Calculated properties

With LDA, we obtain for CdGa4Sb4Se (Cm) a theoretical gap between filled and empty levels of 0.000 eV.

Calculations on intermetallic BaAgBi (11-20) (P-6m2) (12.2 Å slab) with vdW-DF2 (remark: doubtful: it includes the strain energy of another functional's geometry) yield a surface energy of 0.5 J/m2.

Calculations on a substitutional Sc impurity at the Hf site in Hf2TiInC (hafnium titanium indium carbide) (P2/m) (1/12 substitution) with r²SCAN+SOC yield a density of states within about 0.4 eV of the Fermi level of 0.620 states/eV per atom.

With r²SCAN+rVV10, we obtain for intermetallic NiCu4 (101) (I4/mmm) (5.0 Å slab) (remark: doubtful: it includes the strain energy of another functional's geometry) a surface energy of 2.3 J/m2.

With r²SCAN, we obtain for neutral antisite Rh on the As sublattice in BaFeRhAs2 (barium iron rhodium arsenide) (I-4m2) (25-site supercell) a mean outward shift of the defect site's first shell of neighbours of -0.265 Å and a largest shift of a host atom of 0.388 Å.

Calculations on Br substituting for Cl (site 2 of 2) in TlCdCl3 (Imma) (1 in 18) with HSE06 yield a lattice constant a of 7.388 Å, a lattice constant b of 10.25 Å, a lattice constant c of 7.434 Å, a mean distance from the doped site to its 2 nearest neighbours of 2.788 Å and a change in volume per atom of 0.807 %.

Calculations on intermetallic TaPt (110) (P4/mmm) (5.9 Å slab) with r²SCAN yield a density of states within about 0.2 eV of the Fermi level of 0.742 states/eV per atom.

With PBEsol+D3(BJ), we obtain for neutral Li in an interstitial position in ordered ZnS0.5Se0.5 (Pmm2) (24-atom cell, μ_i = μ_i(pure element)) (remark: doubtful: it includes the strain energy of another functional's geometry) a formation energy of 0.7 eV.

With r²SCAN, we obtain for a neutral vacant Rh site in intermetallic La4RhGa3 (Pmm2) (32-atom cell, μ_i = μ_i(pure element)) a formation energy of 1.9 eV.

With SevenNet-0 (machine-learned potential), we obtain for marcasite ferrous disulfide (100) (Pnnm) (8.8 Å slab) a surface energy of 1.8 J/m2.

With PBEsol, we obtain for SnPt11Al4 (Pm) (far pair) (remark: doubtful: the cells may differ in a second way, such as a distortion that only some of them made, so their differences needn't come from the stated change) an interaction energy of the pair (negative for attraction) of 0.540 eV.

With r²SCAN, we obtain for the (11-20) surface of SrCu2Sn (R-3m) (6.7 Å film) a density of states within about 0.2 eV of the Fermi level of 0.484 states/eV per atom.

Calculations on intermetallic CoNi2Al4 (R-3m) with r²SCAN yield a density of states within about 0.2 eV of the Fermi level of 0.217 states/eV per atom.

With LDA, we obtain for Zn2Cd2S3Se (Pmm2) a volume of 22 Å³/atom.

With SevenNet-0 (machine-learned potential), we obtain for intermetallic IrCoCuAl (F-43m) a volume of 13 Å³/atom.

Calculations on intermetallic W3Cr2 (110) (P4/mmm) (6.4 Å slab) with HSE06 yield a density of states within about 0.2 eV of the Fermi level of 0.631 states/eV per atom.

Calculations on RbAuS2 (rubidium gold sulfide) (P4/mbm) with PBEsol yield a lowest optical phonon at the zone centre (negative if imaginary) of 26.84 cm⁻¹.

With PBEsol, we obtain for intermetallic IrNi5Zn6 (010) (Cmmm) (18.3 Å slab) a work function of 4.8 eV.

With HSE06+D3, we obtain for a sheet of 12H-CdI2 (P-3m1) (2 layers) a cleavage energy of 0.1 J/m2.

Calculations on SrCaSiO4 (P21/m) with r²SCAN yield a lattice constant a of 5.452 Å, a lattice constant b of 5.614 Å and a lattice constant c of 6.727 Å.

Calculations on ordered Zr0.75Ti0.25As (11-20) (P3m1) (9.3 Å slab) with r²SCAN yield a mean distance to the nearest neighbour of 2.578 Å, a distance between the film's outermost nuclei of 8.072 Å and a shortest distance between two atoms of 2.429 Å.

Calculations on the (100) facet of VRu4Ge3 (vanadium ruthenium germanide) (I4/mmm) (10.6 Å slab) with PBEsol yield a magnetic moment of 0.0 μB/atom.

With r²SCAN, we obtain for MgLa2YO (magnesium lanthanum yttrium oxide) (P4/mmm) a lattice constant a of 5.203 Å and a lattice constant c of 4.719 Å.

Calculations on a neutral vacant Ge site (site 6 of 6) in Ge5Si2 (Imm2) (28-atom supercell, Ge-rich conditions) with PET-MAD-S 1.6 (machine-learned potential) yield a formation energy of 2.8 eV.

Calculations on Mn4GaGe (manganese gallium germanide) (Cmcm) with SevenNet-l3i5 (machine-learned potential) (remark: doubtful: the cell and its end members may not have kept one structure) yield an energy of mixing from Mn2Ge and Mn2Ga in the I4/mmm structure of -6.981 meV/atom.

Calculations on MgRh6SiAs3 (P-6m2) with PBEsol yield a formation energy of -0.7 eV/atom.

With PET-MAD-S 1.6 (machine-learned potential), we obtain for a neutral Y interstitial in YIrBi (P31m) (27-atom cell, from the pure elements) a formation energy of 2.6 eV.

With HSE06, we obtain for the (110) facet of FeCoGaSi (iron cobalt gallium silicide) (F-43m) (3.9 Å slab) a theoretical band gap of 0.0 eV.

With PET-MAD-S 1.6 (machine-learned potential), we obtain for a substitutional W impurity at the Ta site (next to 4 As and 2 P) in Ta3Nb3AsP5 (P1) (1/12 substitution) a substitution energy of 1.4 eV.

Calculations on neutral antisite Ta on the Hf sublattice (site 3 of 3) in Hf3Zr2TaN6 (hafnium zirconium tantalum nitride) (P3m1) (48-site supercell) with HSE03 yield a density of states within about 0.4 eV of the Fermi level of 0.234 states/eV per atom.

With SevenNet-0 (machine-learned potential), we obtain for intermetallic Ti2W (P21/m) a formation energy of -0.2 eV/atom.

Calculations on the (001) facet of Ti2ZnN (titanium zinc nitride) (Cmcm) (4.1 Å slab) with PBEsol yield a density of states within about 0.2 eV of the Fermi level of 0.756 states/eV per atom.